Computed values

When Co replacing Al at the coincidence heterointerface of NiAl(110) and the Si-terminated (111) face of 3C-SiC (minimum-energy site, areal solute density 1/1.16 nm⁻², commensurate 10:14 surface cells, θ = 10.9°, ε(SiC) = 1.4%, -0.6%) is calculated with r²SCAN (remark: an idealized interface, with no sites tried inside the SiC), the shortest Co-Si distance from the solute is 2.43 Å, the shortest Co-Ni distance from the solute is 2.51 Å, the shortest Co-Al distance from the solute is 2.58 Å, the shortest Co-C distance from the solute is 3.11 Å, the Bader charge of the Co solute is -0.13 e and the Hirshfeld magnetic moment of the Co solute is 1.74 μB.